Calculated properties

formula & case & functional & remark & result \\
\hline
slab model of the orthorhombic Pca21 Hf$_{0.5}$Zr$_{0.5}$O$_2$ (001) surface (free-standing, 4 cation layers) & polar axis c, Hf and Zr in alternate planes, bare, faces named by its polarization as cut & LDA on r²SCAN+rVV10 geometries & not checked against measurements; the film left that phase as it relaxed, and what it became depends on the search & surface excess energy per unit area relative to the parent crystal, averaged over both sides 1.763 J m-2; energy difference E − E$_m$ (m: bulk monoclinic P21/c phase) 771.5 meV per cation; electron potential energy in vacuum outside the positive polar surface minus that outside the negative one 0.00 eV \\
slab model of the orthorhombic Pca21 HfO$_2$ (111) surface (free-standing, 8 cation layers) & polar axis c, bare & LDA on r²SCAN+rVV10 geometries & not checked against measurements; includes the effect of the field from its faces' net charge & surface excess energy per unit area relative to the parent crystal, averaged over both sides 1.786 J m-2; energy difference E − E$_m$ (m: bulk monoclinic P21/c phase) 361.5 meV per cation \\